Computed values

## Ba4Se2IBr (P2/m), Te substituting for Se (site 2 of 2), 1 in 8
DFT-r2SCAN results
electronic DOS in a window of about ±0.4 eV centered on the Fermi energy: 0.452 states/eV per atom

## Mo2V2S3Se5 (P3m1), Fe substituting for V (next to 6 Se), 1 in 6
N12 results
electronic DOS in a window of about ±0.4 eV centered on the Fermi energy: 0.340 states/eV per atom
spin polarization near the Fermi level: -8.12 %
total spin moment per cell: 1.801 Bohr magnetons
largest local magnetic moment (spin contribution): 0.557 Bohr magnetons

## CrFe₂Ga (F4̄3m)
TPSS results
remark: doubtful
electronic DOS in a window of about ±0.4 eV centered on the Fermi energy: 0.824 states/eV per atom
spin polarization near the Fermi level: -19.78 %
largest local magnetic moment (spin contribution): 2.564 Bohr magnetons

## Ca2Zn3 (Immm)
DFT-HSE06 results
electronic DOS in a window of about ±0.4 eV centered on the Fermi energy: 0.461 states/eV per atom
Hill shear modulus: 25.78 GPa
Young's modulus E in the Hill approximation: 63.34 GPa
Poisson's ratio from the Hill-averaged bulk and shear moduli: 0.229

## V₂MoNi (P4/mmm)
DFT-HSE06 results
electronic DOS in a window of about ±0.4 eV centered on the Fermi energy: 0.800 states/eV per atom

## Sr₂CuO₂ClI (I4mm), neutral oxygen vacancy, calculated in a cell of 35 atoms
DFT-r2SCAN results
electronic DOS in a window of about ±0.4 eV centered on the Fermi energy: 0.104 states/eV per atom

## infinite-layer barium cuprate, fluorine at the oxygen position, 1/16 substitution
optB88-vdW results
electronic DOS in a window of about ±0.4 eV centered on the Fermi energy: 0.236 states/eV per atom

## CoNi₃GeSi₃ (Pmm2)
DFT-PBEsol results
electronic DOS in a window of about ±0.4 eV centered on the Fermi energy: 0.247 states/eV per atom

## HfZrNi₂Ge₄ (P4mm), tungsten at the zirconium position, 1/4 substitution
r2SCAN+rVV10+SOC results
electronic DOS in a window of about ±0.4 eV centered on the Fermi energy: 0.594 states/eV per atom

## Ba2Mg4Sn3Sb (P-4m2)
DFT-HSE06 results
electronic DOS in a window of about ±0.4 eV centered on the Fermi energy: 0.181 states/eV per atom

## VMoRu₆ (Amm2)
DFT-PBEsol results
electronic DOS in a window of about ±0.4 eV centered on the Fermi energy: 1.119 states/eV per atom
excess enthalpy over a mechanical mixture of P63/mmc VRu₃ and P63/mmc MoRu₃: 10.64 meV/atom

## potassium perruthenate (I4₁/a), rubidium at the potassium position, 1/4 substitution
DFT-r2SCAN results
electronic DOS in a window of about ±0.4 eV centered on the Fermi energy: 0.408 states/eV per atom
spin polarization near the Fermi level: 82.65 %
total spin moment per cell: 4 Bohr magnetons
largest local magnetic moment (spin contribution): 0.445 Bohr magnetons

## MgLa₂Si₂ (P4/mbm), calcium at the lanthanum position, 1/12 substitution
BEEF-vdW results
electronic DOS in a window of about ±0.4 eV centered on the Fermi energy: 0.456 states/eV per atom

## In₂Ag₄BiSb (Amm2)
DFT-HSE06 results
electronic DOS in a window of about ±0.4 eV centered on the Fermi energy: 0.296 states/eV per atom

## Cr3Si (Pm-3n), Na substituting for Si, 1 in 8
SCAN results
electronic DOS in a window of about ±0.4 eV centered on the Fermi energy: 0.673 states/eV per atom

## Ta₄Cr₂C₃ (P3m1), tungsten at the tantalum position (site 4 of 4), 1/16 substitution
r2SCAN+SOC results
electronic DOS in a window of about ±0.4 eV centered on the Fermi energy: 0.420 states/eV per atom

## Ti₂MoAl (P4/mmm), neutral aluminum on the titanium site, calculated in a cell of 32 atoms
DFT-PBEsol results
electronic DOS in a window of about ±0.4 eV centered on the Fermi energy: 0.723 states/eV per atom

## Ti₂SiSb₃ (P4̄m2), cadmium at the antimony position (9-fold site), 1/12 substitution
DFT (LDA) results
remark: doubtful: the average over energy may be far from the value at the Fermi level itself, and can even change the other way
electronic DOS in a window of about ±0.4 eV centered on the Fermi energy: 0.480 states/eV per atom

## cubic perovskite strontium ferrate(IV) (Pm3̄m), magnesium at the strontium position, 1/7 substitution
DFT-r2SCAN results
electronic DOS in a window of about ±0.4 eV centered on the Fermi energy: 0.167 states/eV per atom
spin polarization near the Fermi level: 11.47 %
total spin moment per cell: 27.47 Bohr magnetons
largest local magnetic moment (spin contribution): 3.321 Bohr magnetons

## HfZrMoN₃ (P6̄m2), tantalum at the zirconium position (site 1 of 2), 1/8 substitution
DFT (LDA) results
electronic DOS in a window of about ±0.4 eV centered on the Fermi energy: 0.523 states/eV per atom

## SrMgRh2Ge2 (P4mm), As substituting for Ge (site 1 of 2), 1 in 8
HSEsol results
electronic DOS in a window of about ±0.4 eV centered on the Fermi energy: 0.298 states/eV per atom

## Ti₃MoNi₄Si₄ (Pm), neutral titanium vacancy (site 2 of 3), calculated in a cell of 24 atoms
BLYP results
electronic DOS in a window of about ±0.4 eV centered on the Fermi energy: 0.590 states/eV per atom

## Ti₅V₃C₂N₂ (Cm)
DFT-PBEsol results
electronic DOS in a window of about ±0.4 eV centered on the Fermi energy: 0.573 states/eV per atom

## NbS (P3m1), Li substituting for Nb, 1 in 18
HSE12s results
remark: doubtful: the cell isn't fully relaxed
electronic DOS in a window of about ±0.4 eV centered on the Fermi energy: 0.472 states/eV per atom